Calculated properties

Q: What does HSE06-D3(BJ)//r²SCAN+rVV10 with a CCSD(T) cluster correction give for the etch step (*O)3Si(CH3) + HCl(g) → (*O)2SiCl(CH3) + *OH (HCl breaking the Si-O back bond) on α-cristobalite SiO₂(101) surface with 4.9 single silanols/nm² (1.63 nm² cell) (remark: r2SCAN+rVV10 missed its lab check on barriers)?
A: The activation barrier (from the adsorbed state) is 1.97 eV, the transition-state energy (relative to the separated reactants) is 1.51 eV and the reverse barrier is 1.23 eV.

Task: estimate the r²SCAN+rVV10 result for the reaction Si2H6(g) → Si2H5* + H* (dissociative adsorption) at two top atoms that surface each other across a trough (bare Si and bare Si) on H-terminated Si(110) except at the reaction site (1.25 nm² cell) (remark: this method missed its lab check on barriers; a barrierless path may exist).
Answer: activation barrier (from the adsorbed state) 0.15 eV, transition-state energy (relative to the separated reactants) -0.11 eV, reverse barrier 2.35 eV and overall barrier (largest rise from any state to a later one) 0.15 eV

Task: estimate the optB88-vdW//r²SCAN+rVV10 result for the reaction phenol → OPh* + H* (by O-H scission, opening one of the surface's Si-N bonds) on amorphous Si3N4 with 4.3 NH2 and 4.3 NH per nm² (1.16 nm² cell) (remark: r2SCAN+rVV10 missed its lab check on barriers; its edge-sharing tetrahedra may be unusually reactive; one patch of a glass that a learned potential made; the slab has a lower form).
Answer: activation barrier (from the adsorbed state) 1.19 eV and transition-state energy (relative to the separated reactants) 0.02 eV

Q: What does ωB97M-V//r²SCAN+rVV10 with a CCSD(T) cluster correction give for the reaction SiH2(g) + Cl* → SiH2Cl* (insertion in a surface bond) at a surface Ge atom next to Ge on chlorine-covered silicon (001) 2×1 surface (2.36 nm² cell) (remark: not checked against measurements; a lower path may exist)?
A: The activation barrier (from the adsorbed state) is 0.04 eV and the reverse barrier is 1.59 eV.

Task: estimate the rev-vdW-DF2//r²SCAN+rVV10 result for the reaction aniline → NHPh* + H* (by N-H scission) on bare (110) face of tungsten (1.13 nm² cell) (remark: r2SCAN+rVV10 missed its lab check on barriers).
Answer: activation barrier (from the adsorbed state) 0.89 eV and transition-state energy (relative to the separated reactants) -2.31 eV

Task: estimate the rev-vdW-DF2//r²SCAN+rVV10 result for the reaction O-H* + Ta(NMe2)5 → O-Ta(NMe2)4* + HNMe2 (Ta(NMe2)5 = pentakis(dimethylamido)tantalum) on TiN(111) terminated by a full O overlayer where the next N plane would sit, with one H per three O (0.93 nm² cell) (remark: r2SCAN+rVV10 missed its lab check on barriers; from a constrained structure, not a true saddle).
Answer: activation barrier (from the adsorbed state) 1.51 eV and transition-state energy (relative to the separated reactants) 0.57 eV